First-principles data

Crystal	Space group	Functional	Result
SnSbAs	Imm2	r2SCAN+rVV10	occupied Sb 5p band centre relative to E$_{F}$ -3.41 eV; n(As 4s) per atom summed over filled states 1.7; occupied As 4s band centre relative to E$_{F}$ -10.91 eV; n(As 4p) per atom summed over filled states 3.5; occupied As 4p band centre relative to E$_{F}$ -3.34 eV
La$_{8}$Sb$_{3}$PTe$_{4}$	R$\bar{3}$m	r2SCAN+rVV10	occupied Te 5p band centre relative to E$_{F}$ -3.72 eV
ThPSe	P4/nmm	r2SCAN	occupied Se 4p band centre relative to E$_{F}$ -3.92 eV
Tl2Cr3Te6	C2/m	r2SCAN+rVV10	occupied Te 5s band centre relative to E$_{F}$ -11.09 eV; n(Te 5p) per atom summed over filled states 4.4; occupied Te 5p band centre relative to E$_{F}$ -2.60 eV
Ag$_{2}$AsSe$_{5}$	P1	r2SCAN+rVV10	occupied Se 4p band centre relative to E$_{F}$ -3.23 eV
MnSnS$_{2}$	R$\bar{3}$m	r2SCAN	occupied S 3p band centre relative to E$_{F}$ -3.78 eV
GeVTe$_{3}$	R$\bar{3}$	r2SCAN+rVV10	occupied Te 5s band centre relative to E$_{F}$ -11.02 eV; n(Te 5p) per atom summed over filled states 4.3; occupied Te 5p band centre relative to E$_{F}$ -2.60 eV
RbAgCmTe3	Cmcm	r2SCAN+rVV10	occupied Cm 5f band center relative to the Fermi level -2.95 eV; n(Te 5s) per atom summed over filled states 1.8; occupied Te 5s band centre relative to E$_{F}$ -10.25 eV; n(Te 5p) per atom summed over filled states 4.6; occupied Te 5p band centre relative to E$_{F}$ -1.62 eV
Cr4USe8	R-3m	r2SCAN	occupied Se 4p band centre relative to E$_{F}$ -2.86 eV
SrSb3Te6	P21/m	r2SCAN+rVV10	occupied Te 5p band centre relative to E$_{F}$ -2.18 eV
CuInPoSe	I2$_{1}$2$_{1}$2$_{1}$	r2SCAN+rVV10	occupied Po 6p band centre relative to E$_{F}$ -3.01 eV; n(Se 4p) per atom summed over filled states 4.7; occupied Se 4p band centre relative to E$_{F}$ -3.87 eV
Sc$_{4}$GeC$_{2}$	Cmcm	r2SCAN	occupied C 2p band centre relative to E$_{F}$ -1.62 eV
GdAs	Fm$\bar{3}$m	r2SCAN+rVV10	occupied As 4p band centre relative to E$_{F}$ -2.09 eV
Tl$_{3}$MnCr$_{3}$Se$_{8}$	R$\bar{3}$m	r2SCAN	occupied Cr 3d band centre relative to E$_{F}$ -2.30 eV; n(Se 4p) per atom summed over filled states 4.6; occupied Se 4p band centre relative to E$_{F}$ -2.90 eV
Tl2AgMnCl6	I4/m	r2SCAN+U+rVV10	occupied Mn 3d band centre relative to E$_{F}$ -3.73 eV; n(Cl 3p) per atom summed over filled states 5.5; occupied Cl 3p band centre relative to E$_{F}$ -2.68 eV
Y$_{4}$BiSeS$_{2}$	P2/m	r2SCAN	occupied Se 4p band centre relative to E$_{F}$ -4.68 eV; n(S 3p) per atom summed over filled states 4.6; occupied S 3p band centre relative to E$_{F}$ -5.55 eV
In$_{2}$TaNb$_{2}$S$_{6}$	R32	r2SCAN+rVV10	occupied S 3p band centre relative to E$_{F}$ -3.82 eV
La6P3SeS2	C2/m	r2SCAN+rVV10	occupied Se 4p band centre relative to E$_{F}$ -4.17 eV; n(S 3p) per atom summed over filled states 4.6; occupied S 3p band centre relative to E$_{F}$ -4.37 eV
Hf$_{2}$GaAs$_{3}$	P$\bar{4}$m2	r2SCAN	occupied As 4s band centre relative to E$_{F}$ -11.05 eV; n(As 4p) per atom summed over filled states 3.6; occupied As 4p band centre relative to E$_{F}$ -3.16 eV
LaTe3	Cmcm	r2SCAN+rVV10	occupied Te 5p band centre relative to E$_{F}$ -2.48 eV
SiBiP	Pc	r2SCAN+rVV10	occupied P 3p band centre relative to E$_{F}$ -3.83 eV
La$_{3}$Co$_{4}$P$_{4}$	Immm	r2SCAN	occupied P 3p band centre relative to E$_{F}$ -4.00 eV
CaPdNpSe$_{3}$	P2$_{1}$/m	r2SCAN	occupied Se 4p band centre relative to E$_{F}$ -2.92 eV
AgBiAuTe$_{3}$	P2$_{1}$/m	r2SCAN+rVV10	occupied Au 5d band centre relative to E$_{F}$ -4.53 eV; n(Te 5s) per atom summed over filled states 1.9; occupied Te 5s band centre relative to E$_{F}$ -11.17 eV; n(Te 5p) per atom summed over filled states 4.4; occupied Te 5p band centre relative to E$_{F}$ -2.67 eV
UCoP2	P4/nmm	r2SCAN	occupied P 3p band centre relative to E$_{F}$ -4.11 eV
Y$_{6}$SbSe$_{5}$	C2/m	r2SCAN+rVV10	occupied Se 4p band centre relative to E$_{F}$ -5.23 eV
V$_{4}$SnC$_{2}$P	P$\bar{6}$m2	r2SCAN	occupied C 2p band centre relative to E$_{F}$ -4.51 eV; n(P 3p) per atom summed over filled states 3.6; occupied P 3p band centre relative to E$_{F}$ -4.39 eV
KEuS$_{2}$	R$\bar{3}$m	r2SCAN+rVV10	occupied S 3p band centre relative to E$_{F}$ -1.54 eV
Li4MnNp3Se8	R-3m	r2SCAN	occupied Se 4p band centre relative to E$_{F}$ -2.72 eV
Y$_{2}$InC	R$\bar{3}$m	r2SCAN	occupied C 2p band centre relative to E$_{F}$ -1.57 eV
Tl$_{2}$AgPbBr$_{6}$	P2$_{1}$/c	r2SCAN+rVV10	occupied Pb 6s band centre relative to E$_{F}$ -7.08 eV; n(Pb 6p) per atom summed over filled states 1.5; n(Br 4p) per atom summed over filled states 5.4; occupied Br 4p band centre relative to E$_{F}$ -2.09 eV
Ba$_{2}$SnBi$_{3}$	Pnma	r2SCAN+rVV10	occupied Bi 6s band centre relative to E$_{F}$ -10.77 eV; n(Bi 6p) per atom summed over filled states 3.9; occupied Bi 6p band centre relative to E$_{F}$ -2.21 eV